tetragonal ZrCo2Si2 (space group I4/mmm), (001) surface, a half-occupied layer of Zr termination above Si; r2SCAN; work function: 3.45 eV
hexagonal V4CP2 (space group P-62m), (11-20) surface, 2 P termination above 2 V; r2SCAN; work function: 4.18 eV
Ca8Al3 (space group P-1), (010) surface, ending in Al over 2 Ca; r2SCAN; work function: 3.05 eV
skutterudite iridium triphosphide, (100) surface, a half-occupied layer of P termination above P and Ir; r2SCAN; work function: 5.34 eV
Sc6MgIn (space group P4/mmm), (101) surface, ending in ScMg over 2 Sc; r2SCAN; work function: 3.20 eV
monoclinic Ba2In3Sn (space group Cm), (20-1) surface, Ba termination above In and Sn; r2SCAN; work function: 2.42 eV
orthorhombic Zr3IrS (space group Cmcm), (100) surface, Zr3IrS termination above Zr3IrS; r2SCAN; work function: 3.42 eV
tetragonal SmAg2Si2 (space group I4/mmm), (001) surface, a half-occupied layer of Ag termination above Si; r2SCAN; work function: 3.59 eV
VW2Al (space group Ama2), (111) surface, ending in 2 Al over 2 W; r2SCAN; work function: 4.39 eV
orthorhombic TaSe5 (space group Cmcm), (041) surface, Se termination above Se, Ta, 2 Se, Se and 2 Se; r2SCAN+rVV10; work function: 4.35 eV
Nb3Te (space group Pm-3n), (111) surface, ending in half a plane of Te over 3 Nb; r2SCAN; work function: 3.66 eV
orthorhombic LaYCuSi3 (space group Fmmm), (001) surface, a half-occupied layer of La termination above 2 Si; r2SCAN; work function: 2.52 eV
hexagonal SrZn5 (space group P6/mmm), (0001) surface, SrZn2 termination above 3 Zn; r2SCAN; work function: 3.35 eV
tetragonal AuBe12 (space group I4/mmm), (100) surface, AuBe4 termination above Be; r2SCAN; work function: 5.04 eV
tetragonal spinel copper manganite, (110) surface, a half-occupied layer of Cu termination above 2 O; r2SCAN; work function: 4.93 eV
Ba4YCo3O12 (space group C2/m), (001) surface, ending in Co over BaO3; r2SCAN; work function: 4.59 eV
BaPdPtSn2 (space group P4/nmm), (101) surface, ending in PdSn over PtSn; r2SCAN; work function: 4.55 eV
Fe5O7 (space group C2/m), (201) surface, ending in FeO over Fe; r2SCAN; work function: 5.02 eV
monoclinic Zr8C2N (space group C2/m), (110) surface, N termination above Zr; r2SCAN; work function: 3.46 eV
tetragonal La2NiAl4Ge2 (space group I4/mmm), (001) surface, La termination above Ge; r2SCAN; work function: 2.06 eV
ScCuAu (space group I4mm), (001) surface, ending in Sc over Au; r2SCAN; work function: 3.35 eV
LaNiPdSi2 (space group I-4m2), (101) surface, ending in half a plane of La over Ni; r2SCAN; work function: 2.56 eV
ThSiSe (space group I4/mmm), (103) surface, ending in Si over Se; r2SCAN; work function: 4.28 eV
rhombohedral CrGa (space group R-3m), (10-11) surface, Cr termination above 2 Ga; r2SCAN; work function: 4.38 eV
cubic Rh2CuGa (space group Fm-3m), (111) surface, Rh termination above Cu; r2SCAN; work function: 4.66 eV
trigonal Mn3Cr2Te8 (space group P-3m1), (0001) surface, Cr termination above 3 Te; r2SCAN+rVV10; work function: 4.22 eV
FeNb3S6 (space group P6322), (0001) surface, ending in half a plane of Fe over 3 S; r2SCAN; work function: 4.36 eV
orthorhombic LaNi4Sn (space group Cmmm), (001) surface, Ni2Sn termination above LaNi2; r2SCAN; work function: 4.73 eV
tetragonal Y2CdGe2 (space group P4/mbm), (001) surface, CdGe2 termination above 2 Y; r2SCAN; work function: 4.67 eV
orthorhombic Tm3Fe4Ge4 (space group Immm), (001) surface, Tm termination above 2 Fe; r2SCAN; work function: 3.07 eV
tetragonal Mn2FeAl3 (space group P4/mmm), (001) surface, Mn termination above Al and Mn; r2SCAN; work function: 3.73 eV
orthorhombic BaMg5Ag2 (space group Immm), (011) surface, Mg termination above Ag; r2SCAN; work function: 3.49 eV